First-principles data

hybrid DFT (HSE06) gives Ba4In3Ga3Si2 (Imm2) a calculated energy band gap of 0.00 eV.
hybrid DFT (HSE06) predicts that ZnCd4S4Se (R3m) (ε_biax = +3.6% in the (0001) plane) has a calculated energy band gap of 1.89 eV.
MS2 gives L21 AlFe2Ta (ε_biax = +2.4% in the (110) plane) a calculated energy band gap of 0.71 eV.
DFT (LDA) predicts that Rb2SiP2 (Ibam) (in the K2SiP2 lattice) has a calculated energy band gap of 1.07 eV.
DFT (LDA) predicts that the zinc tin phosphide ZnSnP2 (P-4m2) (ε_biax = +2% in the (001) plane) has a calculated energy band gap of 0.29 eV. When unstrained ZnSnP2 (chalcopyrite, I-42d) is measured, the band gap is 1.6 eV (direct, approximate value).
hybrid DFT (HSE06) predicts that Mg2SiO4 (I-42d) has a calculated energy band gap of 6.39 eV. In experiments on Mg2SiO4 (forsterite, Pnma), the band gap is 8.4 eV (single crystal).
rev-vdW-DF2+U predicts that GdSH (P63/mmc) has a calculated energy band gap of 1.68 eV.
hybrid DFT (HSE06) predicts that TiRh7 (Fm-3m) (+3% biaxial strain in the (001) plane) has a calculated energy band gap of 0.00 eV.
MS2 gives MgSrSF2 (P4mm) a calculated energy band gap of 3.82 eV.
hybrid DFT (HSE06) gives the Hf-Co-Cu-Al compound HfCoCuAl (Pmm2) (in the TiCoCuAl lattice) a calculated energy band gap of 0.00 eV.
DFT (r2SCAN) gives Ga4In3P6As (R3m) (ε_biax = +1.5% in the (0001) plane) a calculated energy band gap of 0.97 eV.
HSEsol+SOC gives SrGeF6 (R-3) a calculated energy band gap of 8.90 eV.